According to r2SCAN+U, monoclinic Rb2KVF6 [C2/m, No. 12] has a theoretical band gap of 1.85 eV.